DFT (r2SCAN) predicts that tetragonal ordered MgS$_{0.5}$Se$_{0.5}$ (#115) has a ΔE (vs. R$\bar{3}$m phase) of 4.58 meV atom⁻¹. WC predicts that tetragonal ordered Mg$_{0.5}$Hg$_{0.5}$S (#115) (remark: doubtful: it includes the strain energy of another functional's geometry) has a ΔE (vs. R$\bar{3}$m phase) of -34.07 meV atom⁻¹. optB88-vdW gives orthorhombic HfMgN$_2$ (#62) a ΔE (vs. R$\bar{3}$m phase) of 55.75 meV atom⁻¹. RPA@r²SCAN gives tetragonal ordered Sr$_{0.5}$Ca$_{0.5}$O (#123) a ΔE (vs. R$\bar{3}$m phase) of 24.17 meV atom⁻¹. DFT (LDA) predicts that trigonal BSe (boron monoselenide) (#164) (remark: doubtful: it includes the strain energy of another functional's geometry) has a ΔE (vs. R$\bar{3}$m phase) of 3.68 meV atom⁻¹.